At the DFT (r2SCAN) level, orthorhombic cadmium diphosphide shows a Voigt–Reuss–Hill shear modulus of 30.47 GPa, a Young's modulus (Voigt–Reuss–Hill average) of 78.70 GPa, a Poisson's ratio from the Hill-averaged bulk and shear moduli of 0.291, a v_L (polycrystal) of 5.003 km/s and an isotropic aggregate V_S of 2.715 km/s.
According to PET-OMAD-S (machine-learned potential), A15 PdV3 (space group Pm-3n, cubic) has a Voigt–Reuss–Hill shear modulus of 89.24 GPa, a Young's modulus (Voigt–Reuss–Hill average) of 234.2 GPa, a C11 of 365.3 GPa, a C12 of 128.8 GPa, a C44 of 73.82 GPa and a Poisson's ratio from the Hill-averaged bulk and shear moduli of 0.312.
According to PET-OMat-S (machine-learned potential), PbSn3Se2S2 (space group Cmmm) has a Voigt–Reuss–Hill shear modulus of 23.71 GPa, a Young's modulus (Voigt–Reuss–Hill average) of 60.92 GPa, a highest zone-center phonon frequency of the computed cell of 186.6 cm^-1, a Poisson's ratio from the Hill-averaged bulk and shear moduli of 0.284, a v_L (polycrystal) of 3.609 km/s and an isotropic aggregate V_S of 1.980 km/s.
According to DFT-PBEsol, AlGa2Tl2As5 (space group I-4m2, tetragonal) has a Voigt–Reuss–Hill shear modulus of 30.47 GPa, a Young's modulus (Voigt–Reuss–Hill average) of 77.96 GPa, a C11 of 105.9 GPa, a C12 of 26.49 GPa, a C13 of 44.89 GPa and a C33 of 85.73 GPa.
According to MACE-MPA-0 (machine-learned potential), VZrP (space group P-62m, hexagonal) has a Voigt–Reuss–Hill shear modulus of 104.2 GPa, a Young's modulus (Voigt–Reuss–Hill average) of 263.9 GPa, a C11 of 325.8 GPa, a C12 of 123.0 GPa, a C13 of 133.9 GPa and a C33 of 262.0 GPa.
At the PET-OMat-S (machine-learned potential) level, InMoTiC (space group P6_3mc, hexagonal) shows a Voigt–Reuss–Hill shear modulus of 84.44 GPa, a Young's modulus (Voigt–Reuss–Hill average) of 210.6 GPa, a C11 of 241.3 GPa, a C12 of 71.56 GPa, a C13 of 95.74 GPa and a C33 of 242.8 GPa.
At the PET-MAD-S 1.6 (machine-learned potential) level, In2Cu2Au2PtPd (space group C222, orthorhombic) shows a Voigt–Reuss–Hill shear modulus of 29.78 GPa, a Young's modulus (Voigt–Reuss–Hill average) of 82.91 GPa, a highest zone-center phonon frequency of the computed cell of 187.1 cm^-1, an E_mix (ref. PtAuCuIn and PdAuCuIn, both I-4m2) of -1.101 meV/atom, a Poisson's ratio from the Hill-averaged bulk and shear moduli of 0.392 and a v_L (polycrystal) of 3.507 km/s.
At the WC level, PbBaSe2 (space group P4/mmm, tetragonal) shows a Voigt–Reuss–Hill shear modulus of 23.84 GPa, a Young's modulus (Voigt–Reuss–Hill average) of 61.30 GPa, a C11 of 80.05 GPa, a C12 of 48.45 GPa and a C13 of 13.50 GPa.
At the PET-MAD-S 1.6 (machine-learned potential) level, Ti2Ge3C5 (space group P3m1, trigonal) shows a Voigt–Reuss–Hill shear modulus of 93.45 GPa, a Young's modulus (Voigt–Reuss–Hill average) of 235.2 GPa, a C11 of 310.5 GPa, a C12 of 80.04 GPa, a C13 of 91.13 GPa and a C33 of 316.1 GPa.
According to DFT-PBEsol, Ga5InBAs7 (space group R3m, rhombohedral) has a Voigt–Reuss–Hill shear modulus of 40.56 GPa, a Young's modulus (Voigt–Reuss–Hill average) of 102.2 GPa, a C11 of 124.7 GPa, a C12 of 45.12 GPa, a C13 of 35.80 GPa and a C33 of 155.1 GPa.
At the DFT (LDA) level, AlGa2P2Sb (space group Cm, monoclinic) shows a Voigt–Reuss–Hill shear modulus of 43.39 GPa, a Young's modulus (Voigt–Reuss–Hill average) of 109.7 GPa, a Poisson's ratio from the Hill-averaged bulk and shear moduli of 0.265, an empirically estimated Vickers hardness of 6.552 GPa and a v_L (polycrystal) of 5.595 km/s.
At the MACE-MPA-0 (machine-learned potential) level, TaZn4PN6 (space group Cm, monoclinic) shows a Voigt–Reuss–Hill shear modulus of 69.19 GPa, a Young's modulus (Voigt–Reuss–Hill average) of 178.9 GPa, a Poisson's ratio from the Hill-averaged bulk and shear moduli of 0.292, a v_L (polycrystal) of 6.039 km/s, an isotropic aggregate V_S of 3.271 km/s and a Θ_D (elastic) of 475.6 K.